Computed values

We ran GGA-PBE on AuCuSnSb [P3m1] and found that its volume is 22 Å³/atom.

We ran GGA-PBE on Al6PAs3Sb2 [Cm] and found that its volume is 25 Å³/atom.

When Cd4SSe2Te [Cm] is calculated with GGA-PBE, the volume is 30 Å³/atom.

We ran PET-OMat-S (machine-learned potential) on CsHgSbSe3 [Cmc21] (-1% biaxial strain in the (100) plane) and found that its volume is 34 Å³/atom.

When Fe4CoPtNi4 [Pm] ((001)-plane biaxial strain: +3%) is calculated with MACE-MPA-0 (machine-learned potential), the volume is 12 Å³/atom.

When MgZn2O3 [P6_3mc] (P = 3 GPa) is calculated with PW91, the volume is 12 Å³/atom.

We ran GGA-PBE on FeWSn2 [P2_1] ((010)-plane biaxial strain: +2.4%) and found that its volume is 19 Å³/atom.

We ran SevenNet-l3i5 (machine-learned potential) on Li4Ti2SiGeO10 [P-4m2] and found that its volume is 11 Å³/atom.

When FePt2Ni [P3m1] is calculated with GGA-PBEsol, the volume is 13 Å³/atom.

When InGa2AlSb4 [Pmm2] (ε_[100] = -1.5%, uniaxial) is calculated with r2SCAN meta-GGA, the volume is 30 Å³/atom.

When Ru4PtCu4Al3 [Cm] ((001)-plane biaxial strain: -2%) is calculated with GGA-PBE, the volume is 13 Å³/atom.

We ran MS2 on lanthanum monoxide [Fm-3m] and found that its volume is 17 Å³/atom.